Calculated properties

compound  symmetry  system  theory  remark  result
Co4Pd  R-3m  (10-11)-oriented surface, 6.6 Å thick film  DFT-PBEsol  -  density of states within about 0.2 eV of the Fermi energy 1.141 states/eV per atom; spin polarisation of the electronic states near the Fermi level -70.55 %; largest local magnetic moment (spin contribution) 1.978 μ_B
MgCu5  R32  -  r2SCAN+rVV10  -  density of states within about 0.2 eV of the Fermi energy 0.288 states/eV per atom
SrPtAl2  R-3m  (11-20)-oriented surface, 10.8 Å thick film  DFT-r2SCAN  doubtful  density of states within about 0.2 eV of the Fermi energy 0.601 states/eV per atom
Y3CuAl3Si2  P-62m  -  DFT-HSE06  -  density of states within about 0.2 eV of the Fermi energy 0.347 states/eV per atom
Sc2HfCu  P4/mmm  (110)-oriented surface, 8.9 Å thick film  HSEsol+SOC  -  density of states within about 0.2 eV of the Fermi energy 0.800 states/eV per atom
HfPt2Au  P4/mmm  (110)-oriented surface, 12.2 Å thick film  DFT (LDA)  -  density of states within about 0.2 eV of the Fermi energy 0.357 states/eV per atom
Cu3In  I4/mmm  (100)-oriented surface, 5.7 Å thick film  DFT-PBEsol  doubtful  density of states within about 0.2 eV of the Fermi energy 0.333 states/eV per atom
SrAuBi2  P4/nmm  (100)-oriented surface, 4.7 Å thick film  DFT-r2SCAN  -  density of states within about 0.2 eV of the Fermi energy 0.320 states/eV per atom
ScNb2Si2  P4/mbm  (100)-oriented surface, 17.1 Å thick film  DFT-PBEsol  -  density of states within about 0.2 eV of the Fermi energy 0.695 states/eV per atom
Hf3RhS6  R-3  (11-20)-oriented surface, 12.1 Å thick film  TM  -  density of states within about 0.2 eV of the Fermi energy 0.327 states/eV per atom
Ti3MoC4  R-3m  (11-20)-oriented surface, 4.6 Å thick film  DFT-r2SCAN  -  density of states within about 0.2 eV of the Fermi energy 0.465 states/eV per atom
MnCo3  R-3m  (0001)-oriented surface, 15.8 Å thick film  DFT-HSE06  -  density of states within about 0.2 eV of the Fermi energy 0.219 states/eV per atom; spin polarisation of the electronic states near the Fermi level 1.57 %
Sr2YCu3O6  -  slab cut parallel to the (101) plane, ~11 Å thick, indexed on the ordered crystal's axes  DFT-r2SCAN  -  density of states within about 0.2 eV of the Fermi energy 0.257 states/eV per atom
MnIr3  Pm-3m  (111)-oriented surface, 4.4 Å thick film  vdW-DF-cx  -  density of states within about 0.2 eV of the Fermi energy 1.253 states/eV per atom; spin polarisation of the electronic states near the Fermi level 33.08 %; largest local magnetic moment (spin contribution) 3.739 μ_B
ScCoC2  P4/nmm  (100)-oriented surface, 8.3 Å thick film  DFT-r2SCAN  -  density of states within about 0.2 eV of the Fermi energy 0.287 states/eV per atom
TaNbMoP3  Cm  -  AM05  -  density of states within about 0.2 eV of the Fermi energy 0.392 states/eV per atom
Y3CuAl5  P-62m  -  DFT-HSE06  -  density of states within about 0.2 eV of the Fermi energy 0.348 states/eV per atom
Mg4ScRh5  P4/mmm  (110)-oriented surface, 8.8 Å thick film  DFT (LDA)  -  density of states within about 0.2 eV of the Fermi energy 0.731 states/eV per atom
TiCo2Al  Imm2  (100)-oriented surface, 9.2 Å thick film  DFT-PBEsol  doubtful: a missing or small moment may come from starting with too little spin, or none  density of states within about 0.2 eV of the Fermi energy 0.986 states/eV per atom
WMo9  P4/mmm  -  r2SCAN+SOC  doubtful  density of states within about 0.2 eV of the Fermi energy 0.576 states/eV per atom
PrPd2Si2  I4/mmm  (100) surface, 4.1 Å film  GAM  not the ground state  density of states within about 0.2 eV of the Fermi energy 2.402 states/eV per atom; spin polarisation of the electronic states near the Fermi level 65.19 %; largest local magnetic moment (spin contribution) 2.389 μ_B
Pd8AuZn2  C2/m  (001)-oriented surface, 5.9 Å thick film  DFT-HSE06  -  density of states within about 0.2 eV of the Fermi energy 0.409 states/eV per atom
TiNbCN  I41md  (110) surface, 6.1 Å film  DFT-HSE06  -  density of states within about 0.2 eV of the Fermi energy 0.315 states/eV per atom
HfTa4Si3  I4/mcm  (101)-oriented surface, 6.8 Å thick film  DFT-r2SCAN  -  density of states within about 0.2 eV of the Fermi energy 0.591 states/eV per atom